When Rh(111) + 1.3 I/nm² (adsorbed on the bare surface) (lateral cell area of 0.75 nm²) is calculated with r2SCAN+rVV10 (remark: from a provisional projection; its electronic state is in doubt; r2SCAN+rVV10's magnetism here may be an artefact), the average ICOHP(I–Rh) (added I at fcc site, bound to 3 Rh) is -1.89 eV and the ICOBI_avg(I–Rh) for fcc-hollow I adatoms each bound to 3 Rh is 0.33.